Calculated properties

When Y2AgNi3Ge4 (C222) is calculated with HSE, the electronic DOS in a window of about ±0.4 eV centered on the Fermi energy is 0.331 states/eV per atom. We ran SG4 on MgY<sub>2</sub>Al (P4/mmm) and found that its electronic DOS in a window of about ±0.4 eV centered on the Fermi energy is 0.731 states/eV per atom. When a neutral Te interstitial in Zr3TaSe7Te (Cm) (36-atom cell) is calculated with BEEF-vdW, the electronic DOS in a window of about ±0.4 eV centered on the Fermi energy is 0.301 states/eV per atom. When a neutral Pd vacancy (site 2 of 3) in Sr2CaPd4In3 (P-4m2) (30-atom cell) is calculated with HSE, the electronic DOS in a window of about ±0.4 eV centered on the Fermi energy is 0.459 states/eV per atom. We ran BEEF-vdW on a neutral B vacancy (9-fold site) in Mn<sub>5</sub>B<sub>3</sub> (Fmmm) (32 atoms/cell) and found that its electronic DOS in a window of about ±0.4 eV centered on the Fermi energy is 0.851 states/eV per atom, its spin polarization P close to the Fermi level is 41.10 %, its M<sub>tot</sub> per cell is 28.35 μ_B and its max. atomic spin moment m<sub>s</sub> is 1.716 μ_B. When Co on the Pt site in Y<sub>8</sub>Pt<sub>3</sub>PSe<sub>4</sub> (R-3m) (site fraction 1/6) is calculated with HSE, the electronic DOS in a window of about ±0.4 eV centered on the Fermi energy is 0.523 states/eV per atom. We ran GGA-PBEsol on WRu<sub>6</sub>Al<sub>5</sub> (Cmmm) and found that its electronic DOS in a window of about ±0.4 eV centered on the Fermi energy is 0.529 states/eV per atom, its polycrystalline shear modulus in the Voigt-Reuss-Hill approximation is 123.8 GPa, its VRH Young's modulus is 316.8 GPa, its Hill-averaged Poisson ratio is 0.280, its polycrystalline longitudinal sound velocity is 6.518 km s⁻¹ and its polycrystalline transverse sound velocity is 3.603 km s⁻¹. When a neutral S vacancy (site 6 of 6) in a sheet of TaSn<sub>3</sub>S<sub>6</sub>Se<sub>2</sub> (36 atoms/cell) is calculated with r2SCAN+SOC, the electronic DOS in a window of about ±0.4 eV centered on the Fermi energy is 0.227 states/eV per atom. When a neutral Rh-on-Ti antisite in TiRhP (P31m) (27 atoms/cell) is calculated with HSEsol, the electronic DOS in a window of about ±0.4 eV centered on the Fermi energy is 0.410 states/eV per atom. When Mg<sub>4</sub>Ce<sub>2</sub>PtCu (Amm2) is calculated with HSE, the electronic DOS in a window of about ±0.4 eV centered on the Fermi energy is 0.439 states/eV per atom, the spin polarization P close to the Fermi level is 2.88 % and the max. atomic spin moment m<sub>s</sub> is 1.002 μ_B. We ran WC on Y on the Ti site in Cu3Au-type TiPt<sub>3</sub> (site fraction 1/8) and found that its electronic DOS in a window of about ±0.4 eV centered on the Fermi energy is 0.536 states/eV per atom. When a neutral Mo vacancy (site 1 of 5) in Ti<sub>2</sub>VMo<sub>5</sub>N<sub>4</sub> (Pmm2) (24 atoms/cell) is calculated with HSEsol, the electronic DOS in a window of about ±0.4 eV centered on the Fermi energy is 0.401 states/eV per atom.